a-InGaZnO4 model prepared by cooling at 270 K/ps, O atom (bonded to 2 In, 1 Ga and 1 Zn; 2.65 Å from the defect) at interstitial H (charge +1; as a hydroxyl; nearest metals Ga at 2.4 Å, In at 2.6 Å, In at 2.8 Å, Zn at 2.9 Å and Ga at 3.1 Å); LAK on r²SCAN geometries (remark: such values missed their lab check; a learned potential made the glass); quadrupole coupling C_Q of ¹⁷O 2.72 MHz